First-principles data

tetragonal Pt4InP (P4/mmm, no. 123) was studied in r2SCAN, where its unit-cell parameter a equals 3.890 Å and its lattice parameter c equals 6.930 Å.